DFT results

formula, space group, case, method, result
orthorhombic Nb2Si (niobium silicide), Pnma, -, DFT (r2SCAN), volume 16.5 Å³ per atom
RuNbO4, P21/c, (100) surface, DFT (r2SCAN), surface energy 1.34 J/m²